Computed values

We ran r²SCAN+rVV10//rev-vdW-DF2 on Ni(cyclo[CCHCHCHCH])(CH2CHCH2) adsorbed on Ni-terminated δ-Ni2Si(100) (axes b < a < c) (remark: the same calculation in rev-vdW-DF2 missed its lab check) and found that its formation energy (against Ni(s), CH4(g) and H2(g)) is 7.84 eV.

We ran DFT (r2SCAN) on a Na_i center in alpha-quartz SiO2 (charge +1, atom: O with 2 Si at 1.63 to 1.64 Å and 1 Na at 2.17 Å, 2.2 Å from the defect) and found that its Bader charge of O (ground state) is -1.64 e and its change in the Bader charge of O (from the perfect crystal) is -0.01 e.

We ran HSE06 on r²SCAN geometries on a Ga atom (bonded to 4 O; 3.58 Å from the defect) at an O vacancy holding two H (charge +2; as one H on metal and a hydroxyl; the missing O was bonded to 1 Ga and 3 Zn; nearest metals Ga at 1.8 Å, Zn at 2.1 Å, Zn at 2.3 Å, Zn at 2.8 Å and Zn at 3.3 Å) in amorphous indium gallium zinc oxide with an atomic ratio of In:Ga:Zn = 1:3:6 (remark: such values missed their lab check; a learned potential made the glass; the structure isn't a minimum in HSE06) and found that its quadrupole coupling C_Q of ⁷¹Ga is -15.5 MHz.

We ran DFT (r2SCAN) on monoclinic HfO2 [P21/c, monoclinic] (monoclinic baddeleyite phase, a < b < c, β = 100°, [100] tension, all other stress components relaxed) and found that its shortest Hf-O distance (among the unstrained crystal's neighbours, at the highest stress) is 2.06 Å, its longest Hf-O distance (among the unstrained crystal's neighbours, at the highest stress) is 2.29 Å, its shortest O-O distance (among the unstrained crystal's neighbours, at the highest stress) is 2.54 Å and its longest O-O distance (among the unstrained crystal's neighbours, at the highest stress) is 2.65 Å.

When a-HfAl (prepared by melt quenching, static atoms) is calculated with LDA + Kubo-Greenwood on PBEsol geometries (remark: the same calculation in r2SCAN missed its lab check on glasses; a learned potential made the glass), the residual resistivity is 184 μΩ cm.

We ran optB88-vdW on rev-vdW-DF2 geometries on an ordered monolayer of the phosphonic acid C10H6F17O3P (R-PO(OH)2 → RPO3H* + ½ H2, R = 1H,1H,2H,2H-perfluorodecyl) on clean TiN(100) surface (areal density 2.8 nm⁻², 1-molecule supercell) (remark: not checked against measurements) and found that its reaction energy per molecule (from the uncoated surface and the gas, negative if favourable) is -4.01 eV.

We ran LDA + Kubo-Greenwood on PBEsol geometries on antisite disorder in Al3Hf [I4/mmm] (D022 structure, long-range order parameter 0.00, where 1 is ordered and 0 random, atoms at rest, averaged over directions) (remark: not checked against measurements; a cell changed shape, which a film might not allow) and found that its residual resistivity is 117 μΩ cm.

We ran DD-PBE0 on HSE06 geometries on an As_O center in ZnO (charge 0, spin 1/2, about Cs symmetry, nucleus: O with 4 Zn at 1.96 to 1.98 Å, 3.3 Å from the atom with the most spin, mean of 2 alike) and found that its isotropic ¹⁷O hyperfine coupling a is -10.8 MHz, its axial ¹⁷O hyperfine coupling b (A∥ = a + 2b) is -4.39 MHz, its quadrupole coupling eQVzz/h of ¹⁷O is -0.96 MHz and its net spin on the atom (in its Voronoi cell) is 0.026 electrons.

We ran LAK + Landauer transport on the bcc Mo(110) / AlAu2-terminated P21/m AuAl(101) junction (sequence from the lowest layer up, 13:3 near-coincidence of surface cells, strains within 1.7%, 6° rotation between one crystal's close-packed rows and the next's) (remark: the same calculation in r2SCAN missed its lab check on sharp joins of pure metals; an idealized interface; a lower structure may exist) and found that its specific resistance is 2.44 fΩ m², its mean electron reflection probability (incident from the lower Mo) is 75.6 %, its mean electron reflection probability (incident from the upper AuAl) is 56.1 % and its Landauer conductance per area is 0.2696 ×10¹⁵ S/m².

We ran B3LYP-D4/C-PCM on the wet-etch step in which aqueous HF2⁻ and NH4⁺ together break the Ta-O bond of the Ta2O5 model TaO(OH)2-OTaO(OH)2 (3 extra explicit H2O, [preassociated etchant] = 1 M, via initial coordination of the entering group to the metal) (remark: this method missed its lab check; rough, as its top isn't a saddle; the metal has fewer neighbors than in many solids, so may react far more easily than its film; the metal may hold too few waters; ωB97M-V's barriers on metals are below measured ones; forms with a further bridge, which can be much lower, were left out) and found that its Gibbs energy rise at 25 °C (between the two points that set ωB97M-V's barrier) is 57.9 kJ/mol.

When the antiphase boundary on (110) in InSb [F-43m] (after sliding sideways from the ideal structure, under 3% compressive strain along the plane's normal, counting the work against that constant stress, repeated every 30 Å) is calculated with HSE06 on r²SCAN geometries (remark: not checked against measurements; the cell has little or no gap; a shift away from the gap comes only from the repetition), the computed band gap narrowing is 0.176 eV, the valence band edge relative to the perfect crystal's is 0.183 eV and the conduction band edge relative to the perfect crystal's is 0.007 eV.

We ran ωB97M-V//ωB97X-D3(BJ) on gaseous SiOI (name: iodooxosilicon) and found that its I 5p share of the orbital emptied by vertical ionization is 31 %, its Si 3s share of the orbital emptied by vertical ionization is 28 %, its O 2p share of the orbital emptied by vertical ionization is 20 %, its Si 3p share of the orbital emptied by vertical ionization is 17 %, its share of the orbital emptied by vertical ionization that lies outside the free atoms' occupied shells is 4 % and its root-mean-square radius of the orbital emptied by vertical ionization is 2.0 Å.

When the (41-54) twin interface in Ru (hcp) is calculated with DFT (r2SCAN) (remark: not checked against measurements), the work of separation is 4.60 J/m².

We ran PBEsol ΔSCF on r²SCAN+rVV10 geometries on an N atom (bonded to H and 2 Si, and to Zr of the surface; donating an H bond to O) of intact adsorbed SiMe3(NHSiMe3) on hydroxylated (-111) face of monoclinic-phase ZrO2 bearing 4.5 bridging OH groups per square nanometer (areal coverage of 0.75 per square nanometer) (remark: its lab check passed, but had no case like this; a bond of the surface opens) and found that its core-level N 1s binding energy (from the vacuum level of the adsorbate-free surface, calibrated to one measured line) is 402.80 eV.

We ran hybrid DFT (HSE06) on LaRuSi [P4/nmm] (r2SCAN structure) and found that its ballistic conductance per area (across the (001) plane) is 0.526 ×10¹⁵ S/m², its ballistic conductance per area (across the (100) plane) is 0.412 ×10¹⁵ S/m², its ballistic conductance per area (across the (110) plane) is 0.426 ×10¹⁵ S/m², its ballistic conductance per area (across the (101) plane) is 0.481 ×10¹⁵ S/m² and its ballistic conductance per area (across the (111) plane) is 0.457 ×10¹⁵ S/m².

We ran CCSD(T)//ωB97X-D3(BJ) on the gas-phase reaction MoCl5 + SiF(OSiH3)3 → MoCl4F + SiCl(OSiH3)3 (second reactant: a molecular model of a fluoride; surface modeled: silica) (remark: not checked against measurements) and found that its reaction enthalpy at 298 K is 51.2 kJ/mol.

We ran ωB97M-V//ωB97X-D3(BJ) on the gas-phase dissociation InMe2(vinyl)⁻ → InMe(vinyl)⁻ + CH3 (remark: not checked against measurements) and found that its dissociation energy at 0 K is 1.67 eV.

We ran transition-state theory on r²SCAN+rVV10 on the reaction Hf(NMe2)4 → C8H23HfN4* + H* (by C-H scission; Hf(NMe2)4 = tetrakis(dimethylamido)hafnium) at a full inhibitor layer of ethanol (bound by EtOH → C2H5O* + ½ H2; 5.9 per nm²), less one molecule per cell, on Mo(110) (clean surface) (1.54 nm² periodic slab, gas held at 10 Pa) (remark: not checked against measurements; the reference layer relaxed to a lower form; with estimated vibrations) and found that its Arrhenius activation energy of the reaction from the adsorbed state (250 °C) is 0.90 eV, its log10 of the prefactor of the reaction from the adsorbed state in s⁻¹ (250 °C) is 9.1, its log10 of the rate constant of the reaction from the adsorbed state in s⁻¹ (250 °C) is 0.5, its log10 of the reverse rate constant in s⁻¹ (250 °C) is 2.6 and its log10 of the reaction probability per collision (250 °C) is -13.4.

We ran hybrid DFT (HSE06) on diffusion of interstitial Ru in AlN (path: the lowest for long-range travel within one plane, charge +2) (remark: a rival form or path lies close; not checked against measurements) and found that its migration volume (positive if pressure raises the barrier) is 6.3 Å³, its slope of the migration barrier with tensile biaxial strain in the (001) plane is 21 meV/%, its slope of the migration barrier with tensile strain under uniaxial stress along [100] (minimum over orientations) is -14 meV/% and its slope of the migration barrier with tensile strain under uniaxial stress along [100] (maximum over orientations) is 34 meV/%.

We ran DFT (r2SCAN) on chromium-doped HfO2 in the polar Pca2_1 phase, Cr on 12.5% of cation sites with compensating V_O on 3.12% of O sites (zero external stress, one Hf28Cr4O62 SQS supercell, one domain, index 1 for the long axis and 3 for the polar axis, pointing along P relative to fluorite) (remark: not checked against measurements) and found that its elastic constant C11 is 353 GPa, its elastic constant C22 is 383 GPa, its elastic constant C33 is 392 GPa, its elastic constant C23 is 134 GPa, its elastic constant C13 is 109 GPa and its elastic constant C12 is 141 GPa.

When an isolated system of one neutral scandium atom and one neutral zinc atom (most stable electronic state found) is calculated with scalar-relativistic r²SCAN, the highest occupied orbital energy (0.5 Å apart) is -3.84 eV, the highest occupied orbital energy (0.6 Å apart) is -2.89 eV, the highest occupied orbital energy (0.7 Å apart) is -3.77 eV, the highest occupied orbital energy (0.8 Å apart) is -3.89 eV, the highest occupied orbital energy (0.9 Å apart) is -3.90 eV and the highest occupied orbital energy (1 Å apart) is -3.80 eV.

When the reaction [C6H6N]* + Mo(cht)(CO)3 → [C6H6N]Mo(cht)(CO)2* + CO (Mo(cht)(CO)3 = tricarbonyl(cycloheptatriene)molybdenum) at a full inhibitor layer of aniline (bound by aniline + OH* → C6H6N* + H2O; 4.5 per nm²), less one molecule per cell, on non-crystalline Al2O3 with 7.2 surface OH groups per square nanometer (slab cell with a surface area of 1.11 nm²) is calculated with ωB97M-V//r²SCAN+rVV10 (remark: not checked against measurements; one patch of a glass that a learned potential made; the slab has a lower form), the reaction energy (from the separated reactants to the separated products) is 0.54 eV.

When the gas-phase dissociative ionization e⁻ + IrCp(CO)(NCMe) → Ir(CO)(NCMe) + Cp⁺ + 2 e⁻ (NCMe: acetonitrile) is calculated with PBE0-D3(BJ)//ωB97X-D3(BJ) (remark: not checked against measurements), the thermochemical threshold energy at 0 K is 11.37 eV.

We ran hybrid DFT (HSE06) on hydrogen interstitial in low-density a-InGaZnO4 with a density of 5.53 g cm⁻³ (model 1 (168 atoms/cell)) (remark: a learned potential made the glass; the activation energy is too high, to judge by measurements) and found that its long-range migration barrier from the deepest site (charge +1) is 1.24 eV.

We ran ωB97M-V//ωB97X-D3(BJ) on gaseous MnBr⁺ (cation of: manganese monobromide) and found that its ground-state spin multiplicity is 6.

When a T-phase (P4mm) KNbO3 (001) layer between two grounded Ir (001) contacts (17 cation planes thick, ending in NbO2, fcc Ir strained to fit the film, abrupt single-domain model) is calculated with TASK on r²SCAN+rVV10 geometries (remark: the same calculation in HSE06 missed its lab check; sensitive to the k-mesh; carriers spilled into the film in r2SCAN+rVV10, so barriers and fields reflect a pinned band edge, not the interface), the electron barrier (interface that the polarization points away from) is 0.33 eV, the electron barrier (interface that the polarization points toward) is -0.55 eV, the hole barrier (interface that the polarization points away from) is 2.11 eV and the hole barrier (interface that the polarization points toward) is 2.99 eV.

When the reaction Sc(CH3CH(CH2)CH3)Cp2* → ScCp2* + CH3CH(CH2)CH3* on Al/Sc-terminated Al3Sc(111) is calculated with harmonic transition-state theory on rev-vdW-DF2 (remark: this method missed its lab check on barriers; a pose with a barely broken bond is lower), the log10 of the forward rate constant in s⁻¹ (200 °C) is 11.4, the log10 of the forward rate constant in s⁻¹ (300 °C) is 11.8 and the log10 of the forward rate constant in s⁻¹ (400 °C) is 12.1.

We ran r²SCAN-D4//ωB97X-D3(BJ) on the gas-phase abstraction Co(tmeda)Cl2 + H → Co(CH3N(CH3)CH2CHN(CH3)CH3)Cl2 + H2 (tmeda: tetramethylethylenediamine) (remark: the same calculation in ωB97M-V missed its lab check on activation energies; spin-contaminated; part of the path wasn't followed, so the barrier may be higher) and found that its activation enthalpy at 298 K (from separated reactants, triplet path) is -15.3 kJ/mol.

We ran B2GP-PLYP-D3(BJ)//ωB97X-D3(BJ) on the gas-phase electron-impact dissociative ionization TeOBr2 + e⁻ → Br⁺ + TeOBr + 2e⁻ (remark: not checked against measurements) and found that its thermochemical threshold energy at 0 K is 13.79 eV.

When tetragonal P42/nmc Hf0.5Zr0.5O2 (epitaxially strained to the (001) plane of the polar phase at 0% biaxial strain, in its own lowest-energy orientation, single Hf16Zr16O64 SQS) is calculated with HSE06 on r²SCAN+rVV10 geometries (remark: not checked against measurements), the computed band gap is 5.99 eV.

We ran binary-encounter-Bethe (BEB) theory on Hartree-Fock orbitals with an ωB97M-V threshold on gaseous COF2 (name: carbonyl fluoride) (remark: not checked against measurements) and found that its total electron-impact ionization cross section at 200 eV is 4.14 Å², its total electron-impact ionization cross section at 500 eV is 2.78 Å² and its total electron-impact ionization cross section at 1000 eV is 1.78 Å².

We ran r²SCAN + a Boltzmann size-effect model on 9R Li [R-3m, rhombohedral] (J ∥ [-12-10] on (10-11), single crystal, Fuchs-Sondheimer-type diffuse surfaces with p = 0) (remark: not checked against measurements) and found that its square-wire resistivity at 295 K (5 nm wide) is 27.2 μΩ cm, its square-wire resistivity at 295 K (10 nm wide) is 18.5 μΩ cm and its square-wire resistivity at 295 K (20 nm wide) is 13.9 μΩ cm.